Calculated properties

Y2O3 [R-3c], (0001) surface, 15.2 Å film by HSE06@PBE -> calculated band gap E_g 3.7 eV [measured: bulk Y2O3 (cubic, Ia-3): band gap 5.6 eV]
ordered Sc0.5Al0.5N, slab cut parallel to the (11-20) plane, t_film ≈ 9 Å, surface ∥ parent {110}_cubic, outermost Al → Ga by PW91 -> calculated band gap E_g 1.0 eV
Cs2GeI6 [Fm-3m], (111) surface, 6.5 Å film by HSE06+D3(BJ) -> calculated band gap E_g 0.6 eV
CuNaSe [P4/nmm] by HSE06 hybrid DFT -> calculated band gap E_g 1.3 eV